{"formula": "Cu8Al15NiO32", "sg": "R-3m, no. 166", "xc": "HSE", "remark": "doubtful", "largest on-site spin moment [μ_B]": 0.924}
{"formula": "SiO2", "sg": "P1, no. 1", "case": "Nb dopant on a Si site (Nb_Si) (site 2 of 4), 12.5% Nb", "xc": "HSE", "remark": "doubtful: differences from other cells or methods may come from unequal k-meshes, smearings or other settings", "largest on-site spin moment [μ_B]": 0.479}
{"formula": "MgVO3 (0 1 0) surface", "sg": "Cmcm, no. 63", "case": "20.3 Å film", "xc": "MS1", "largest on-site spin moment [μ_B]": 1.026}
{"formula": "SrReF6 (1 1 0) surface", "sg": "Fm-3m, no. 225", "case": "9.2 Å film", "xc": "LDA", "largest on-site spin moment [μ_B]": 2.052}
{"formula": "Fr2MoOCl5 (1 0 0) surface", "sg": "I4mm, no. 107", "case": "3.6 Å film", "xc": "GGA-PBEsol", "largest on-site spin moment [μ_B]": 0.442}
{"formula": "Sr2SnO4", "sg": "Cmce", "case": "Nb substituting for Sn, 1 in 4", "xc": "r²SCAN", "remark": "doubtful", "largest on-site spin moment [μ_B]": 0.535}
{"formula": "Fe7Co2 (10-10) surface", "sg": "P-3m1, no. 164", "case": "13.7 Å film", "xc": "GGA-PBEsol", "largest on-site spin moment [μ_B]": 2.820}
{"formula": "NpSeO5", "sg": "P21/m, no. 11", "xc": "TM", "largest on-site spin moment [μ_B]": 1.110}
{"formula": "KMo2O2Cl7", "sg": "C2/c, no. 15", "xc": "WC", "largest on-site spin moment [μ_B]": 0.799}
{"formula": "RbCrSnSe4", "sg": "Pm, no. 6", "xc": "GGA-PBEsol", "remark": "doubtful: the moment doesn't fit the electron count, so bands are partly filled on this k-mesh", "largest on-site spin moment [μ_B]": 2.794}
{"formula": "CaLa2RhS2O4", "sg": "P-1, no. 2", "xc": "HSE", "largest on-site spin moment [μ_B]": 0.659}
{"formula": "Rb2AgCrCl6", "sg": "R-3, no. 148", "xc": "GGA-PBEsol", "largest on-site spin moment [μ_B]": 2.768}
{"formula": "MnPtSe4", "sg": "P2/m, no. 10", "xc": "HSE", "largest on-site spin moment [μ_B]": 3.815}
{"formula": "thortveitite-type Mn2As2O7 (1 1 0) surface", "case": "5.2 Å film", "xc": "HSE12", "remark": "not the ground state", "largest on-site spin moment [μ_B]": 4.612}
{"formula": "Ba4Ta2O9", "sg": "P63/m, no. 176", "case": "P dopant on an O site (P_O) (4-fold site), 1 in 18", "xc": "GGA-PBEsol", "remark": "doubtful: differences from other cells or methods may come from unequal k-meshes, smearings or other settings", "largest on-site spin moment [μ_B]": 0.465}
{"formula": "K2H2MnOF5", "sg": "P21/m, no. 11", "xc": "r2SCAN+rVV10", "remark": "not the ground state", "largest on-site spin moment [μ_B]": 3.427}